rhombohedral ScLaBiFeO$_6$ (space group R3), -1.5% uniaxial deformation along [0001] by SevenNet-l3i5 (machine-learned potential) (remark: not the ground state) => energy relative to the unstrained cell 0.958 meV/atom, uniaxial stress, positive in tension -1.563 GPa
wurtzite zinc(II) sulfide (space group P6$_3$mc), -0.8% equibiaxial strain in (0001) by PET-OMat-S (machine-learned potential) => energy relative to the unstrained cell 1.234 meV/atom, mean in-plane stress, positive in tension -1.217 GPa
HfSn3O8 (space group Cmmm), -1.5% biaxial strain in the (001) plane, other dimensions held by DFT (PBE) => energy relative to the unstrained cell 7.575 meV/atom, mean in-plane stress, positive in tension -6.190 GPa
triclinic ZrTi$_3$O$_8$ (space group P1), -1% equibiaxial strain in (001) by rigid-ion Morse (force field) (remark: doubtful) => energy relative to the unstrained cell 2.193 meV/atom, mean in-plane stress, positive in tension -2.935 GPa
tetragonal Li$_2$ClF (space group P4/mmm), uniaxial ε_[100] = +3%, ε$_⊥$ = 0 by PET-OMAD-S (machine-learned potential) => energy relative to the unstrained cell 3.008 meV/atom, uniaxial stress, positive in tension 2.449 GPa
SrHF (space group F-43m), -0.75% biaxial strain in the (001) plane by PET-OMAD-S+D3(BJ) (machine-learned potential) => energy relative to the unstrained cell 0.569 meV/atom, mean in-plane stress, positive in tension -0.782 GPa
monoclinic MnFe$_2$ (space group C2/m), -1.6% equibiaxial strain in (010) by MACE-MPA-0 (machine-learned potential) => energy relative to the unstrained cell 4.974 meV/atom, mean in-plane stress, positive in tension -5.130 GPa
zinc blende indium monoantimonide (space group F$\bar{4}$3m), -0.8% uniaxial deformation along [111] by DFT (PBEsol) => energy relative to the unstrained cell 0.395 meV/atom, uniaxial stress, positive in tension -0.493 GPa
Pb4Zr2Sb2O13 (space group Imm2), -3.6% uniaxial strain along [100], other dimensions held by DFT (PBEsol) => energy relative to the unstrained cell 16.31 meV/atom, uniaxial stress, positive in tension -9.954 GPa
orthorhombic GeSiO$_4$ (space group Cmmm), +0.5% equibiaxial strain in (100) by PET-OMAD-S (machine-learned potential) => energy relative to the unstrained cell 0.917 meV/atom, mean in-plane stress, positive in tension 3.309 GPa
tetragonal Li$_4$ZrTiSi$_2$O$_{10}$ (space group P4mm), +1.2% equibiaxial strain in (001) by PET-OMat-S (machine-learned potential) => energy relative to the unstrained cell 1.795 meV/atom, mean in-plane stress, positive in tension 2.197 GPa
trigonal Cd$_2$Zn$_2$S$_3$Se (space group P3m1), +1.2% uniaxial deformation along [1$\bar{1}$00] by Stillinger-Weber (force field) => energy relative to the unstrained cell 0.962 meV/atom, uniaxial stress, positive in tension 1.161 GPa
monoclinic In$_4$PAs$_2$Sb (space group Cm), -0.75% equibiaxial strain in (001) by MACE-MPA-0 (machine-learned potential) => energy relative to the unstrained cell 0.726 meV/atom, mean in-plane stress, positive in tension -0.513 GPa
cubic Al$_4$MgZnO$_8$ (space group F$\bar{4}$3m), -1% equibiaxial strain in (111) by rigid-ion Morse (force field) => energy relative to the unstrained cell 2.533 meV/atom, mean in-plane stress, positive in tension -4.382 GPa
rhombohedral Li$_2$TaNbO$_6$ (space group R3), +2.4% equibiaxial strain in (0001) by DFT (PBE) => energy relative to the unstrained cell 7.875 meV/atom, mean in-plane stress, positive in tension 4.736 GPa
LaMn2Si2 (space group I4/mmm), +3% biaxial strain in the (001) plane, other dimensions held by DFT (PBEsol) (remark: doubtful) => energy relative to the unstrained cell 25.08 meV/atom